First-principles data

| compound | symmetry | case | method | remark | result |
|---|---|---|---|---|---|
| monoclinic HfO2 | P21/c | N on O's site next to N on O's site, charge +3, spin 1/2, on the O site with 3 Hf at a mean 2.08 Å and the O site with 3 Hf at a mean 2.08 Å, about C1 symmetry, nucleus: Hf with 5 O at 2.00 to 2.11 Å and 2 N at 2.28 to 2.33 Å, 2.28 Å from the atom with the most spin | PBEsol on HSE06 geometries | the isotropic part lacks core polarization | isotropic ¹⁷⁷Hf hyperfine coupling a -16.3 MHz; axial ¹⁷⁷Hf hyperfine coupling b (A∥ = a + 2b) 10.5 MHz |
| amorphous InGaZnO4 of low density (4.75 g/cm³) | - | O atom (of a hydroxyl; neighbours Ga at 1.96 Å (which has 4 O), In at 2.23 Å (5 O), Zn at 2.25 Å (4 O); H at 0.969 Å; 0.97 Å from the defect) at interstitial H (charge -1; as a hydroxyl; nearest metals Ga at 2.4 Å, Zn at 2.6 Å, In at 2.6 Å, Ga at 3.0 Å and Ga at 3.1 Å) | r2SCAN meta-GGA | such values missed their lab check; a learned potential made the glass; metals trap two of the electrons, and in HSE06 such forms are almost never as stable as charge +1; includes a lasting rearrangement of the glass | quadrupole coupling C_Q of ¹⁷O -7.07 MHz; field-gradient asymmetry η 0.58 |
| one Sb atom on a free-standing octahedral (1T) PtSe2 monolayer missing one Se atom from the upper face and a nearest Se atom from the lower face | - | - | r2SCAN+rVV10 | not checked against measurements; leaving the opening costs more | barrier to pass through the sheet from where it lands 1.77 eV |
| gaseous BiI3 in the saturated vapor over solid BiI3 | - | layered R-3 phase, primitive cell with Z = 2 | r2SCAN+rVV10//rev-vdW-DF2 | the same calculation in rev-vdW-DF2 missed its lab check on differences between like compounds; melting and decomposition are ignored | mole fraction (at the temperature where the vapor pressure is 1 Torr) 1 |
| hydroxylated rutile-SnO2(110) carrying 4.7 terminal OH nm⁻² and 4.7 bridging OH nm⁻² | - | reaction O-GaMe2* + H2O → O-GaMe(OH)* + CH4 (co-reactant's ligand exchange; following O-H* + GaMe3 → O-GaMe2* + CH4; the grafted Ga is bonded to one O and one OH of the surface), slab model with a 1.29 nm² lateral cell | transition-state theory on HSE06-D3(BJ)//r2SCAN+rVV10 | r2SCAN+rVV10 missed its lab check on barriers; sensitive to the slab's thickness | log10 of the rate of crossing the barrier in s⁻¹ (from the gas at 1 Torr, per free site, 100 °C) -4.5; log10 of the rate of crossing the barrier in s⁻¹ (from the gas at 1 Torr, per free site, 200 °C) -3.0; log10 of the rate of crossing the barrier in s⁻¹ (from the gas at 1 Torr, per free site, 300 °C) -1.9; log10 of the rate of crossing the barrier in s⁻¹ (from the gas at 1 Torr, per free site, 400 °C) -1.2; log10 of the rate constant of crossing the barrier in s⁻¹ (from the adsorbed state, 100 °C) -3.7; log10 of the rate constant of crossing the barrier in s⁻¹ (from the adsorbed state, 200 °C) 0.0 |
| ZnO | - | Ta replacing Zn, in the q = +3 charge state | r2SCAN meta-GGA | such values missed their lab check, which had only other elements | initial-state Zn 2p binding-energy shift from the perfect crystal (one atom 3.1 Å from the defect's centre) 1.68 eV; initial-state Zn 2p binding-energy shift from the perfect crystal (mean over 2 atoms 3.2 Å from the defect's centre) 1.68 eV; initial-state Zn 2p binding-energy shift from the perfect crystal (mean over 6 atoms 3.4 Å from the defect's centre) 1.36 eV; initial-state Zn 2p binding-energy shift from the perfect crystal (one atom 3.5 Å from the defect's centre) 1.37 eV; initial-state Zn 2p binding-energy shift from the perfect crystal (one atom 5.4 Å from the defect's centre) 1.83 eV |
| free-standing Hf0.5Zr0.5O2 slab (parent phase: monoclinic P21/c, orientation: (100), cation layers: 2) | - | interleaved Hf and Zr atomic planes, adsorbate-free | LDA on r2SCAN+rVV10 geometries | not checked against measurements | surface energy (mean of both faces) 1.79 J/m2; energy relative to the bulk monoclinic (P21/c) phase 1529.3 meV per cation; magnitude of the difference between its faces' vacuum levels 0.00 eV |
| a-SiO2 slab with 4.1 surface OH per nm² | - | tetrakis(dimethylamido)hafnium adsorbed on a full inhibitor layer of trimethoxy(phenyl)silane (bound by SiPh(OMe)3 + H* → SiC8H11O2* + CH4O; 2.1 per nm²), 1.45 nm² supercell, gas pressure 10 Pa | transition-state theory on optB88-vdW//r2SCAN+rVV10 | not checked against measurements; one patch of a glass that a learned potential made; the slab has a lower form; with estimated vibrations | log10 of the equilibrium fractional coverage by the intact molecule, ignoring reactions (250 °C) -5.1 |
| the reaction cyclo[CCH2CH2CHCHCH2CH2CH]* → cyclo[CCH2CH2CCHCH2CH2CH]* + H* on Ir(211) | - | - | rev-vdW-DF2 | not checked against measurements | reaction energy (each species adsorbed separately) -0.38 eV |
| amorphous oxide with a metal composition of In:Ga:Zn = 5:1:6 | - | Zn atom (bonded to 4 O; 3.95 Å from the defect) at interstitial H (charge +1; as a hydroxyl; nearest metals Zn at 2.5 Å, In at 2.6 Å, In at 2.7 Å, In at 3.1 Å and Ga at 3.2 Å) | r2SCAN meta-GGA | not checked against measurements; a learned potential made the glass; without the cell's charged background, about 0.2 eV higher per unit of positive charge; with the core hole its sign may differ | initial-state Zn 1s binding-energy shift (relative to its element's mean in the defect-free film) 0.30 eV; initial-state Zn 1s binding-energy shift (relative to the same atom without the defect) 0.22 eV |
| a shorted capacitor of wurtzite Al0.67Sc0.33N (0001) between Ti-ended TiN(111) electrodes | - | 8 cation planes thick, ordered alloy with zigzag chains of the rarer cation, rock-salt TiN strained to fit the film, abrupt single-domain model, with 1/3 N removed for each outermost cation at its top interface, polarized toward the top interface, at the interface that the polarization points away from | r2SCAN+rVV10 | not checked against measurements; the electrode is strained by up to 5.6% | areal density of contacts from the film's Sc to the electrode's Ti 14.5 per nm²; shortest length of contacts from the film's Sc to the electrode's Ti 2.68 Å; mean length of contacts from the film's Sc to the electrode's Ti 3.17 Å |
| Ga2O3 with an amorphous structure | - | Ga atom (with a share of the trapped electrons; neighbours O at 1.97, 1.99, 1.99, 2.11 and 2.24 Å; nearest metal Ga at 2.67 Å; 1.61 Å from the defect) at an O vacancy (charge 0; the missing O was bonded to 3 Ga; nearest metals Ga at 1.5 Å, Ga at 1.6 Å, Ga at 2.2 Å, Ga at 3.4 Å and Ga at 3.5 Å) | r2SCAN meta-GGA | not checked against measurements; a learned potential made the glass; with the core hole its sign may differ | initial-state Ga 1s binding-energy shift (relative to its element's mean in the defect-free film) -0.20 eV; initial-state Ga 1s binding-energy shift (relative to the same atom without the defect) -0.06 eV |
| Mo((CH3)3CN)(N(CH3)2)2 adsorbed on Si-terminated hexagonal MoSi2(10-11) | - | - | rev-vdW-DF2 | this method missed its lab check | formation energy (against Mo(s), CH4(g), NH3(g) and H2(g)) 5.02 eV |
| bare W(110) | - | reaction Hf(NEtMe)4 → Hf(NEtMe)3* + NEtMe* (Hf(NEtMe)4 = tetrakis(ethylmethylamido)hafnium), 1.13 nm² cell | rev-vdW-DF2//r2SCAN+rVV10 | not checked against measurements | reaction energy (from the separated reactants to the adsorbed products, with the surface annealed) -3.34 eV |
| P21/c monoclinic phase of ZrO2 with Ce dopants occupying 12.5% of cation sites | - | fully relaxed Zr28Ce4O64 supercell, one special quasi-random structure | r2SCAN+rVV10 | - | mean Bader charge of Ce 2.41 e; mean Bader charge of Zr 2.68 e; mean Bader charge of O -1.32 e |
| neutral Be atom interacting with a neutral Ru atom in vacuum | - | lowest state found, referenced to the free atoms | scalar-relativistic LDA | not checked against measurements | interaction energy (0.9 Å apart) 43.56 eV; interaction energy (1 Å apart) 25.24 eV; interaction energy (1.1 Å apart) 14.74 eV; interaction energy (1.2 Å apart) 8.031 eV; interaction energy (1.3 Å apart) 3.894 eV; interaction energy (1.4 Å apart) 0.848 eV |
| SiC | P63mc, #186 | Si-site vacancy at the core of the C-core basal 30° partial (Shockley type), 4H polytype, Burgers vector 1/3⟨1-100⟩, line along ⟨11-20⟩, glide plane (0001), core structure: glide set, with its core atoms paired along the line, one defect per 12.3 Å of line | HSE06 on r2SCAN geometries | the same calculation in r2SCAN missed its lab check in Si; a neighbour fills the vacancy at the core or in the bulk | binding energy to the dislocation (positive if they attract, Fermi level 0.46 eV above the valence band) 1.64 eV; binding energy to the dislocation (positive if they attract, Fermi level 2.39 eV above the valence band) 3.17 eV |
| Si(100)-(2×1), with one Cl on each dimer atom | - | etch step (*Ge)(*Si)(*SiCl)SiCl → the surface without it + SiCl2(g) (SiCl2 leaving, with its neighbour's Cl; Ge in place of one of the site's Si neighbours), 1.18 nm² cell | transition-state theory on r2SCAN+rVV10 | this method missed its lab check on barriers; for the first to leave a perfect terrace; the products lie above the transition state | log10 of the rate constant of crossing the barrier in s⁻¹ (25 °C) -67.4; log10 of the rate constant of crossing the barrier in s⁻¹ (250 °C) -32.1; log10 of the rate constant of crossing the barrier in s⁻¹ (600 °C) -13.2 |
| *CH3CHCHC → *CH3CCHC + *H on the Al/Ir-terminated IrAl(110) facet | - | - | harmonic transition-state theory on optB88-vdW//rev-vdW-DF2 | the same calculation in rev-vdW-DF2 missed its lab check on barriers | log10 of the forward rate constant in s⁻¹ (200 °C) 3.9; log10 of the forward rate constant in s⁻¹ (300 °C) 5.6; log10 of the forward rate constant in s⁻¹ (400 °C) 6.8; log10 of the backward rate constant in s⁻¹ (300 °C, per site at unit coverages) 4.0 |
| gas-phase negative ion formation via e⁻ + MoH2Cl4 → MoHCl4⁻ + H | - | - | B2GP-PLYP-D3(BJ)//ωB97X-D3(BJ) | not checked against measurements; the neutral has a lower form | thermochemical threshold energy at 0 K -1.86 eV |
| CH3CH(CH)CH3 adsorbed on Al/Ni-terminated NiAl(110) | - | - | r2SCAN+rVV10//rev-vdW-DF2 | the same calculation in rev-vdW-DF2 missed its lab check | formation energy (against CH4(g) and H2(g)) 3.40 eV |
| wet-etch step in which aqueous HF2⁻ breaks the Si-O bond of the SiO2 cluster model Si(OH)3-OSi(OH)3 | - | 1 further explicit water, etchant at 1 mol/L, associative path | B3LYP-D4/C-PCM | this method missed its lab check; with so few waters the separated reactants lie too high, so the etchant seems too reactive | Gibbs energy rise at 25 °C (between the two points that set ωB97M-V's barrier) 59.8 kJ/mol |
| the reaction SiClN(C(CH3)(NCH3))(CH3)* → SiN(C(CH3)(NCH3))(CH3)* + Cl* on Ru/Si-terminated CsCl-type RuSi(110) | - | - | harmonic transition-state theory on optB88-vdW//rev-vdW-DF2 | the same calculation in rev-vdW-DF2 missed its lab check on barriers; the surface itself rearranges; a lower minimum than the products' lies just after the saddle | log10 of the backward rate constant in s⁻¹ (300 °C, per site at unit coverages) 11.7 |
| InAs | - | Be replacing In, charge state -1, free-carrier scattering neglected | HSE06 (partly with r2SCAN force constants) + T-matrix and Boltzmann transport | the same calculation in r2SCAN missed its lab check on dopants that give free carriers; the defect's scattering is probably a little low | threshold defect concentration (lowering the lattice thermal conductivity at 300 K by 10%) 2e+19 cm⁻³; threshold defect concentration (lowering the lattice thermal conductivity at 300 K by 50%) 2.9e+20 cm⁻³ |
| pristine m-ZrO2(-111) | - | ordered monolayer of the thiol C11H24S (R-SH → RS* + H*, R = undecyl, H* on a surface anion), 4.51 molecules per square nanometre, with 2 in the computational cell | rev-vdW-DF2 | protons moved, so the layer isn't quite the equation's product | number of gauche bonds in the tails 0 per cell; mean number of bonds to the surface 1 per molecule; mean bond length from the molecule's S to the surface's Zr 2.78 Å |
| α-Al2O3 | - | pair made of F replacing O and a missing Al atom, charge 0, spin 1, about C1 symmetry, nucleus: Al with 6 O at 1.82 to 1.99 Å, 1.93 Å from the atom with the most spin | PBEsol on HSE06 geometries | the isotropic part lacks core polarization | isotropic ²⁷Al hyperfine coupling a -9.05 MHz; axial ²⁷Al hyperfine coupling b (A∥ = a + 2b) 0.48 MHz |
| the reaction O2* → 2 O* on Ru(0001) precovered with 11.8 O per nm² | - | 1.02 nm² cell | r2SCAN+rVV10//rev-vdW-DF2 | not checked against measurements | reaction energy (each species adsorbed separately) -2.84 eV |
| gas-phase DEA channel Rh(CO)3 + e⁻ → Rh(CO)2⁻ + CO | - | - | B2GP-PLYP-D3(BJ)//ωB97X-D3(BJ) | not checked against measurements | thermochemical threshold energy at 0 K -1.07 eV |
| amorphous oxide with a metal composition of In:Ga:Zn = 3:2:1 | - | O atom (bonded to 2 In and 1 Ga; to 3 In and 1 Ga without the defect; 3.12 Å from the defect) at an O vacancy (charge 0; the missing O was bonded to 3 In and 1 Ga; nearest metals In at 1.4 Å, Ga at 2.1 Å, In at 2.3 Å, In at 2.6 Å and Zn at 3.3 Å) | r2SCAN meta-GGA | such values missed their lab check; a learned potential made the glass; it may ionize in a larger cell | quadrupole coupling C_Q of ¹⁷O 3.22 MHz; field-gradient asymmetry η 0.78 |
| the gas-phase dissociative ionization e⁻ + CF3CF=CH2 → CF3 + CH2=CF⁺ + 2 e⁻ | - | parent molecule: 2,3,3,3-tetrafluoropropene | ωB97M-V//ωB97X-D3(BJ) | - | thermochemical threshold energy at 0 K 13.29 eV |
| gas-phase DEA reaction TiCl3(OSiH3) + e⁻ → TiCl2(OSiH3) + Cl⁻ | - | - | CCSD(T)//ωB97X-D3(BJ) | not checked against measurements; some of this molecule's thresholds have a large triples correction | thermochemical threshold energy at 0 K 0.54 eV |
| gaseous Sb(SiMe3)2 | - | name: bis(trimethylsilyl)antimony | ωB97M-V//ωB97X-D3(BJ) | - | change in the anion's energy on relaxing from the neutral's geometry -0.16 eV |